DFT results

With HSE06, we obtain for Y on Ge's site next to interstitial H in α-quartz GeO2 [P3121] (charge +1, spin 1/2, about C1 symmetry) (remark: a lower, rearranged state exists) a net spin on all the Ge atoms of -0.01 electrons, a net spin on all the H atoms of 0.00 electrons, a net spin on all the O atoms of 1.01 electrons and a net spin on all the Y atoms of 0.00 electrons.
With r2SCAN on HSE06 geometries, we obtain for a N-vacancy complex (V_Ge–N_Ge) in germanium-I (experimental lattice parameters, q = -2, S = 1/2, approximately Cs symmetry) (remark: probably depends on the cell's size; sensitive to the k-mesh) a net spin on all the Ge atoms of 0.99 electrons and a net spin on all the N atoms of 0.01 electrons.
Calculations on the Si-Ge pair (Si_Zr–Ge_Zr) in monoclinic zirconia (defect charge +1, electron spin 1/2, point symmetry ~C1) with r2SCAN on HSE06 geometries yield a net spin on all the Ge atoms of 0.00 electrons, a net spin on all the O atoms of 1.03 electrons, a net spin on all the Si atoms of -0.01 electrons and a net spin on all the Zr atoms of -0.02 electrons.
With PBEsol on HSE06 geometries, we obtain for a Ge substitutional on La (Ge_La) in hexagonal lanthanum oxide (defect charge -2, electron spin 1/2, point symmetry ~C1) (remark: this charge is never the stable one) a net spin on all the Ge atoms of 0.43 electrons, a net spin on all the La atoms of 0.21 electrons and a net spin on all the O atoms of 0.36 electrons.